Calculated properties

PET-OMAD-S (machine-learned potential) predicts that WNb2Al (space group P4/mmm, no. 123) has a single-crystal elastic constant C44 of 77.99 GPa, a Hill-averaged Poisson ratio of 0.319, a v_L (polycrystal) of 5.190 km s⁻¹, a polycrystalline shear wave velocity of 2.674 km s⁻¹ and a Debye characteristic temperature from elastic data of 349.8 K.
DFT-HSE06 predicts that BaNiZnBr6 (space group P312) has a single-crystal elastic constant C44 of 13.31 GPa, a maximum local spin moment of 1.663 μB, a Hill-averaged Poisson ratio of 0.337, a v_L (polycrystal) of 3.183 km s⁻¹, a polycrystalline shear wave velocity of 1.580 km s⁻¹ and a Debye characteristic temperature from elastic data of 168.0 K.
MACE-MPA-0 (machine-learned potential) predicts that B2CTe (space group I-42d, no. 122) has a single-crystal elastic constant C44 of 140.1 GPa, a Hill-averaged Poisson ratio of 0.245, a v_L (polycrystal) of 7.487 km s⁻¹, a polycrystalline shear wave velocity of 4.353 km s⁻¹ and a Debye characteristic temperature from elastic data of 630.0 K.
PET-MAD-S 1.6 (machine-learned potential) gives Sr2AlTaO6 (space group I4/m, no. 87) a single-crystal elastic constant C44 of 127.0 GPa, a Hill-averaged Poisson ratio of 0.228, a v_L (polycrystal) of 7.025 km s⁻¹, a polycrystalline shear wave velocity of 4.170 km s⁻¹ and a Debye characteristic temperature from elastic data of 603.8 K.
PET-OMat-S (machine-learned potential) predicts that Mg2CdZn2O5 (space group R3m, no. 160) has a single-crystal elastic constant C44 of 35.67 GPa, a Hill-averaged Poisson ratio of 0.335, a v_L (polycrystal) of 5.976 km s⁻¹, a polycrystalline shear wave velocity of 2.978 km s⁻¹ and a Debye characteristic temperature from elastic data of 421.1 K.
PET-OMAD-S (machine-learned potential) predicts that Ga2AlP2Bi (space group I-4m2) has a single-crystal elastic constant C44 of 40.32 GPa, a Hill-averaged Poisson ratio of 0.298, a v_L (polycrystal) of 4.461 km s⁻¹, a polycrystalline shear wave velocity of 2.392 km s⁻¹ and a Debye characteristic temperature from elastic data of 277.5 K.
PET-OMat-S (machine-learned potential) gives In6TeS12 (space group R-3) (remark: doubtful: it relaxed to a cell whose proportions differ from the given one's by over 8%) a single-crystal elastic constant C44 of 11.49 GPa, a Hill-averaged Poisson ratio of 0.308, a v_L (polycrystal) of 3.113 km s⁻¹, a polycrystalline shear wave velocity of 1.641 km s⁻¹ and a Debye characteristic temperature from elastic data of 185.0 K.
PET-OMAD-S (machine-learned potential) gives Ga5AlAs4Bi2 (space group P3m1, no. 156) a single-crystal elastic constant C44 of 18.33 GPa, a Hill-averaged Poisson ratio of 0.315, a v_L (polycrystal) of 3.758 km s⁻¹, a polycrystalline shear wave velocity of 1.952 km s⁻¹ and a Debye characteristic temperature from elastic data of 221.0 K.
DFT-PBEsol gives LaAgZnIn (space group F-43m, no. 216) a single-crystal elastic constant C44 of 29.25 GPa, a Hill-averaged Poisson ratio of 0.332, a v_L (polycrystal) of 3.658 km s⁻¹, a polycrystalline shear wave velocity of 1.834 km s⁻¹ and a Debye characteristic temperature from elastic data of 219.2 K.
DFT-PBEsol predicts that Sc3YAl2N6 (space group P-3m1) has a single-crystal elastic constant C44 of 136.9 GPa, a Hill-averaged Poisson ratio of 0.232, a v_L (polycrystal) of 9.236 km s⁻¹, a polycrystalline shear wave velocity of 5.458 km s⁻¹ and a Debye characteristic temperature from elastic data of 816.0 K.
SevenNet-0 (machine-learned potential) gives GdNiAs (space group P63/mmc) a single-crystal elastic constant C44 of 30.19 GPa, a Hill-averaged Poisson ratio of 0.363, a v_L (polycrystal) of 4.052 km s⁻¹, a polycrystalline shear wave velocity of 1.877 km s⁻¹ and a Debye characteristic temperature from elastic data of 236.7 K.
DFT-PBEsol gives Pd2AgSn (space group Fm-3m, no. 225) a single-crystal elastic constant C44 of 72.43 GPa and a Hill-averaged Poisson ratio of 0.425.
DFT-PBEsol predicts that LiAgPtSn (space group F-43m, no. 216) has a single-crystal elastic constant C44 of 59.80 GPa and a Hill-averaged Poisson ratio of 0.419.
PET-MAD-S 1.6 (machine-learned potential) predicts that NbAlC (space group P4/nmm, no. 129) (remark: doubtful: the cell is unstable against strain in DFT) has a single-crystal elastic constant C44 of 79.70 GPa, a Hill-averaged Poisson ratio of 0.298, a v_L (polycrystal) of 7.352 km s⁻¹, a polycrystalline shear wave velocity of 3.946 km s⁻¹ and a Debye characteristic temperature from elastic data of 561.0 K.
PET-OMat-S (machine-learned potential) predicts that BaPtTe (space group I4_1md, no. 109) has a single-crystal elastic constant C44 of 18.77 GPa, a Hill-averaged Poisson ratio of 0.321, a v_L (polycrystal) of 3.189 km s⁻¹, a polycrystalline shear wave velocity of 1.637 km s⁻¹ and a Debye characteristic temperature from elastic data of 175.8 K.
PET-OMat-S (machine-learned potential) gives KBC (space group P-6m2, no. 187) a single-crystal elastic constant C44 of 36.41 GPa, a Hill-averaged Poisson ratio of 0.194, a v_L (polycrystal) of 8.922 km s⁻¹, a polycrystalline shear wave velocity of 5.495 km s⁻¹ and a Debye characteristic temperature from elastic data of 795.3 K.
DFT-PBEsol predicts that NbRuCuAl (space group F-43m, no. 216) has a single-crystal elastic constant C44 of 83.13 GPa, a Hill-averaged Poisson ratio of 0.397, a v_L (polycrystal) of 5.623 km s⁻¹, a polycrystalline shear wave velocity of 2.324 km s⁻¹ and a Debye characteristic temperature from elastic data of 323.1 K.
PET-OMAD-S (machine-learned potential) predicts that MgSc2HfO6 (space group R-3, no. 148) has a single-crystal elastic constant C44 of 47.70 GPa, a Hill-averaged Poisson ratio of 0.247, a v_L (polycrystal) of 6.420 km s⁻¹, a polycrystalline shear wave velocity of 3.723 km s⁻¹ and a Debye characteristic temperature from elastic data of 537.7 K.
optPBE-vdW predicts that Ga2Al2AsBi3 (space group P3m1, no. 156) has a single-crystal elastic constant C44 of 17.85 GPa, a Hill-averaged Poisson ratio of 0.271, a v_L (polycrystal) of 3.371 km s⁻¹, a polycrystalline shear wave velocity of 1.889 km s⁻¹ and a Debye characteristic temperature from elastic data of 198.8 K.
HSE03 predicts that ZrZnCuIn (space group F-43m, no. 216) has a single-crystal elastic constant C44 of 50.56 GPa, a Hill-averaged Poisson ratio of 0.338, a v_L (polycrystal) of 4.423 km s⁻¹, a polycrystalline shear wave velocity of 2.190 km s⁻¹ and a Debye characteristic temperature from elastic data of 282.9 K.
PET-OMat-S (machine-learned potential) gives BaPtTeO6 (space group P312, no. 149) a single-crystal elastic constant C44 of 35.24 GPa, a Hill-averaged Poisson ratio of 0.315, a v_L (polycrystal) of 4.729 km s⁻¹, a polycrystalline shear wave velocity of 2.458 km s⁻¹ and a Debye characteristic temperature from elastic data of 324.9 K.
PET-OMAD-S (machine-learned potential) gives AgBiTe2 (space group R-3m, no. 166) a single-crystal elastic constant C44 of 26.50 GPa, a Hill-averaged Poisson ratio of 0.339, a v_L (polycrystal) of 2.974 km s⁻¹, a polycrystalline shear wave velocity of 1.468 km s⁻¹ and a Debye characteristic temperature from elastic data of 161.3 K.
MACE-MPA-0 (machine-learned potential) gives LuAuSi (space group P6_3/mmc, no. 194) a single-crystal elastic constant C44 of 49.42 GPa, a Hill-averaged Poisson ratio of 0.301, a v_L (polycrystal) of 3.727 km s⁻¹, a polycrystalline shear wave velocity of 1.990 km s⁻¹ and a Debye characteristic temperature from elastic data of 246.4 K.
MACE-MPA-0 (machine-learned potential) gives ScPt5Si (space group P4/mmm) a single-crystal elastic constant C44 of 74.77 GPa, a Hill-averaged Poisson ratio of 0.330, a v_L (polycrystal) of 4.379 km s⁻¹, a polycrystalline shear wave velocity of 2.206 km s⁻¹ and a Debye characteristic temperature from elastic data of 292.7 K.